Formula	Symmetry	Case	Functional	Result
monoclinic AlNbO$_{4}$	-	manganese-on-aluminum substitution	the study of a defect (r2SCAN, against HSE06's band edges)	defect formation energy at mid-gap under the most favorable growth conditions -0.14 eV
indium tin telluride (In$_{2}$SnTe)	I-42d	nickel-on-indium substitution	the study of a defect (r2SCAN+rVV10, against HSE06's band edges)	defect formation energy at mid-gap under the most favorable growth conditions 2.05 eV
In8SbAs7	F-43m	interstitial H	the study of a defect (r2SCAN+rVV10, against HSE06's band edges)	defect formation energy at mid-gap under the most favorable growth conditions 1.47 eV
barium tetragermanate-type BaO$_{9}$Si$_{4}$	P321	strontium interstitial defect	the study of a defect (r2SCAN, against HSE06's band edges, with one trapped carrier's self-interaction removed)	defect formation energy at mid-gap under the most favorable growth conditions 2.26 eV; interstitial formation energy at mid-gap (elemental reference) -0.50 eV
Ba2In2O5	Ima2	N on O's site	the study of a defect (r2SCAN+rVV10, against HSE06's band edges)	defect formation energy at mid-gap under the most favorable growth conditions 2.51 eV
Ge$_{4}$S$_{3}$Se	P-1	titanium-on-germanium substitution	the study of a defect (r2SCAN+rVV10, against HSE06's band edges)	defect formation energy at mid-gap under the most favorable growth conditions 1.96 eV
tetragonal BaTiO3	P4mm	Cu on Ti's site	the study of a defect (r2SCAN, against HSE06's band edges)	defect formation energy at mid-gap under the most favorable growth conditions 0.19 eV; formation energy of the defect on its preferred site (Fermi level at midgap, most favourable chemical potentials) 0.19 eV
Y4Al4O11	P1	Ni on Al's site	the study of a defect (r2SCAN, against HSE06's band edges)	defect formation energy at mid-gap under the most favorable growth conditions 2.73 eV